{"compound": "Be-doped AlP (F-43m, 7.6×10²⁰ cm⁻³, 3.12% of Al sites substituted)", "system": "periodically repeated neutral dopants, lattice constants fixed at the undoped r2SCAN values, no SOC", "method": "HSE06 on r²SCAN geometries", "remark": "this method missed its lab check", "optical m* for p-type carriers [m_0]": 0.613, "bare plasma frequency ω_p [eV]": 1.31}
{"compound": "P-doped ZnSe (F-43m, 6.25% of Se sites substituted, 1.4×10²¹ cm⁻³)", "system": "periodically repeated neutral dopants, lattice constants fixed at the undoped r2SCAN values, no SOC", "method": "TASK on r²SCAN geometries", "remark": "the same calculation in HSE06 missed its lab check; the mass is rough, as the band is strongly mixed", "optical m* for p-type carriers [m_0]": 0.704, "bare plasma frequency ω_p [eV]": 1.64}
{"compound": "2H-MoTe2:V (P63/mmc, [V] = 2.6×10²⁰ cm⁻³, 2% of Mo sites)", "system": "periodically doped bulk layered solid, neutral dopants, cell held at the pristine r2SCAN+rVV10 size and shape, no spin-orbit interaction", "method": "LAK on r²SCAN+rVV10 geometries", "remark": "the same calculation in HSE06 missed its lab check; the mass is rough, as the band is strongly mixed; the sampled k-points may miss some valleys", "optical m* for p-type carriers [m_0]": 1.44, "bare plasma frequency ω_p [eV]": 0.498}
{"compound": "Zn-doped BAs (F-43m, 5.7×10²⁰ cm⁻³, 1.56% of B sites substituted)", "system": "periodically repeated neutral dopants, lattice constants fixed at the undoped r2SCAN values, no SOC", "method": "r²SCAN", "remark": "the same calculation in HSE06 missed its lab check", "optical m* for p-type carriers [m_0]": 0.362, "bare plasma frequency ω_p [eV]": 1.47}
{"compound": "BP (F-43m) with Ge on 3.12% of the P sites (1.3×10²¹ cm⁻³)", "system": "periodic array of neutral dopants, at the undoped r2SCAN lattice, no spin-orbit coupling", "method": "TASK on r²SCAN geometries", "remark": "the same calculation in HSE06 missed its lab check", "optical m* for p-type carriers [m_0]": 0.385, "bare plasma frequency ω_p [eV]": 2.19}
{"compound": "γ-InSe (R3m) with As on 6.25% of the Se sites (1.1×10²¹ cm⁻³)", "system": "bulk layered crystal, periodic array of neutral dopants, site beside 3 In (in its layer's lower half, along z), at the undoped r2SCAN+rVV10 lattice, site symmetry 3m, no spin-orbit coupling", "method": "HSE06 on r²SCAN+rVV10 geometries", "remark": "this method missed its lab check; another form is close in energy, and other methods may prefer it; the mass is rough, as the band is strongly mixed", "optical m* for p-type carriers [m_0]": 0.646, "bare plasma frequency ω_p [eV]": 1.51}
{"compound": "Ge-doped AlAs (F-43m, 6.8×10²⁰ cm⁻³, 3.12% of As sites substituted)", "system": "periodically repeated neutral dopants, lattice constants fixed at the undoped r2SCAN values, no SOC", "method": "TASK on r²SCAN geometries", "remark": "the same calculation in HSE06 missed its lab check; the mass is rough, as the band is strongly mixed", "optical m* for p-type carriers [m_0]": 0.558, "bare plasma frequency ω_p [eV]": 1.30}
{"compound": "Zn-doped AlP (F-43m, 7.6×10²⁰ cm⁻³, 3.12% of Al sites substituted)", "system": "periodically repeated neutral dopants, lattice constants fixed at the undoped r2SCAN values, no SOC", "method": "TASK on r²SCAN geometries", "remark": "the same calculation in HSE06 missed its lab check", "optical m* for p-type carriers [m_0]": 0.648, "bare plasma frequency ω_p [eV]": 1.27}